Calculated properties

- hcp holmium: HSE06 hybrid DFT (remark: 4f moments left out) spin magnetic moment of Ho 0.38 Bohr magnetons; vs experimental value: ordered moment 9.7 μB (for Ho, approximate, conical structure, neutron diffraction)